Calculated properties

With r2SCAN, we obtain for orthorhombic La₂(CN₂)NCl in #65 a shear modulus of 26 GPa and a Young's modulus of 71 GPa.
With r2SCAN, we obtain for La3Mn4Sn4 in Immm a shear modulus of 45 GPa and a Young's modulus of 109 GPa.
Calculations on MgCr2S4 in Fd-3m with r2SCAN yield a shear modulus of 36 GPa and a Young's modulus of 94 GPa.
Calculations on tetragonal spinel Mn₂TiO₄ with r2SCAN+U yield a shear modulus of 55 GPa and a Young's modulus of 147 GPa.
Calculations on CaCuO2 in P4/mmm with r2SCAN+U yield a shear modulus of 74 GPa and a Young's modulus of 189 GPa.
With r2SCAN+rVV10, we obtain for orthorhombic AgPtSbS₃ in #19 a shear modulus of 17 GPa and a Young's modulus of 44 GPa.
Calculations on orthorhombic CrTeBr in #59 with r2SCAN+rVV10 yield a shear modulus of 20 GPa and a Young's modulus of 49 GPa.
Calculations on tetragonal Sc₄Ga₂O in #139 with PBEsol yield a shear modulus of 52 GPa and a Young's modulus of 131 GPa.